| compound | space group | system | functional | remark | result | expt. |
|---|---|---|---|---|---|---|
| EuCa<sub>6</sub> | R-3 | - | DFT (PBEsol) | doubtful: the average over energy may be far from the value at the Fermi level itself, and can even change the other way | mean density of states in a window of roughly ±0.2 eV centred on E<sub>F</sub> 1.387 states/eV per atom | - |
| UCdO<sub>4</sub> | R-3m | - | DFT (PBEsol) | - | minimum optical phonon frequency ω<sub>min</sub> at the Γ point (imaginary modes negative) 90.43 cm-1; relative permittivity ε<sub>r</sub> (electronic contribution, averaged over directions) 7.318; static refractive index n(0) averaged over directions 2.705; n<sub>e</sub> − n<sub>o</sub> -0.205 | - |
| Fe<sub>10</sub>CoPd | C2/m | +2% uniaxial strain along [010], other dimensions held | DFT (r2SCAN) | - | mean density of states in a window of roughly ±0.4 eV centred on E<sub>F</sub> 0.555 states/eV per atom; electron spin polarization in an energy window around E<sub>F</sub> -54.54 %; largest on-site spin moment 3.040 μ_B; energy difference ΔE with respect to the unstrained lattice 3.637 meV per atom; uniaxial stress σ (positive in tension) 4.549 GPa | - |
| Pt3Co5Pd2 | P3m1 | - | PET-OMat-S (machine-learned potential) | - | G<sub>Hill</sub> 75.34 GPa; E<sub>Hill</sub> 200.2 GPa; second-order elastic constant C<sub>11</sub> 328.8 GPa; second-order elastic constant C<sub>12</sub> 147.6 GPa; second-order elastic constant C<sub>13</sub> 121.8 GPa; second-order elastic constant C<sub>33</sub> 314.4 GPa | - |
| AuZrPO<sub>5</sub> | C2/c | on the lattice of AgZrPO5 | hybrid DFT (HSE06) | - | theoretical smallest valence-to-conduction band gap at the same k-point 3.554 eV | - |
| VMoO<sub>5</sub> (vanadyl molybdate) | P4/n | - | PBEsol+SOC | - | net magnetization 0.13 μ_B/atom | - |
| Zn2InSn2 | I4/mmm | - | HSEsol+SOC | - | theoretical E<sub>g</sub> 0.00 eV | - |
| Cr2Pt9Cu | I4/mmm | I4/mmm order with 67% unlike pairs | DFT (r2SCAN) | doubtful: it includes the strain energy of another functional's geometry | formation energy -0.25 eV/atom | - |
| Ca<sub>4</sub>PdSe<sub>6</sub> | R-3c | - | DFT-LDA | doubtful: it includes the strain energy of another functional's geometry | formation energy -1.59 eV/atom | - |
| Ca<sub>6</sub>HfS<sub>8</sub> | Fm-3m | -1.5% uniaxial strain along [111] | SOGGA11-X | - | theoretical E<sub>g</sub> 5.04 eV | - |
| AuAlSiSe<sub>4</sub> | I-4 | - | DFT (PBEsol) | - | second-order elastic constant C<sub>13</sub> 33.96 GPa; second-order elastic constant C<sub>33</sub> 64.64 GPa; second-order elastic constant C<sub>44</sub> 29.41 GPa; ν<sub>H</sub> 0.272; longitudinal sound speed in the polycrystalline material 3.560 km/s; polycrystalline shear wave velocity 1.992 km/s | - |
| ScHfAu<sub>4</sub>Si<sub>2</sub> | Amm2 | -2.4% biaxial strain in the (001) plane, other dimensions held | r2SCAN+SOC | - | mean density of states in a window of roughly ±0.2 eV centred on E<sub>F</sub> 0.248 states/eV per atom | - |
| Cs<sub>4</sub>Na<sub>4</sub>Tl<sub>4</sub>BiSb<sub>3</sub> | R3m | - | DFT (PBEsol) | - | formation energy -0.29 eV/atom | - |
| C3H7PO2 | P-1 | at 2 GPa | rVV10 | - | V/N 8.9 Å3/atom | - |
| Pd<sub>3</sub>Mg | I4/mmm | - | PBEsol+DMFT | - | largest local d moment surviving at long times in the paramagnet 0.021 μ_B; max. instantaneous d moment 0.497 μ_B; quasiparticle mass enhancement 1/Z 1.006 | - |
| Ti<sub>3</sub>Sn<sub>2</sub>N<sub>5</sub> | C2/m | -3% biaxial strain in the (010) plane | optPBE-vdW | - | mean density of states in a window of roughly ±0.2 eV centred on E<sub>F</sub> 0.436 states/eV per atom | - |
| Mn<sub>7</sub>Sn | I4/mmm | - | DFT (PBEsol) | not the ground state; doubtful | mean density of states in a window of roughly ±0.2 eV centred on E<sub>F</sub> 1.086 states/eV per atom; electron spin polarization in an energy window around E<sub>F</sub> 15.37 %; G<sub>Hill</sub> 92.27 GPa; E<sub>Hill</sub> 234.4 GPa; second-order elastic constant C<sub>11</sub> 233.6 GPa; second-order elastic constant C<sub>12</sub> 136.8 GPa | - |
| Ti<sub>5</sub>Al<sub>2</sub>C<sub>3</sub> MAX phase | - | +2% biaxial strain in the (11-20) plane, other dimensions held | DFT (PBEsol) | - | mean density of states in a window of roughly ±0.2 eV centred on E<sub>F</sub> 0.341 states/eV per atom; energy difference ΔE with respect to the unstrained lattice 11.89 meV per atom; mean biaxial stress (tension positive) 7.082 GPa | - |
| Mn<sub>4</sub>N (tetramanganese nitride) | Pm-3m | +1.5% biaxial strain in the (110) plane | DFT (PBEsol) | doubtful: the run may have ended in a false, metastable or unconverged electronic or spin state | energy difference ΔE with respect to the unstrained lattice 7.250 meV per atom; mean biaxial stress (tension positive) 7.332 GPa | - |
| Al (aluminium) | Pm-3n | - | DFT (r2SCAN) | - | theoretical E<sub>g</sub> 0.00 eV | Al (Fm-3m): band gap 0 eV (a metal, no gap) |
| CaCuO<sub>2</sub> | Pmmn | - | r2SCAN+SOC | - | net magnetization 0.25 μ_B/atom | - |
| Rh<sub>2</sub>Pt<sub>5</sub> | C2/m | - | PET-OMAD-S (machine-learned potential) | - | G<sub>Hill</sub> 91.20 GPa; E<sub>Hill</sub> 245.9 GPa; ν<sub>H</sub> 0.348; longitudinal sound speed in the polycrystalline material 4.510 km/s; polycrystalline shear wave velocity 2.177 km/s; Debye temperature from elastic constants 298.3 K | - |
| CCl<sub>3</sub>F<sub>3</sub>Sn | C2/m | - | BEEF-vdW | - | electron effective mass 2.26 m_0 | - |
| MgCd<sub>2</sub>SSe<sub>2</sub> | Cm | - | DFT (r2SCAN) | - | formation energy -1.03 eV/atom | - |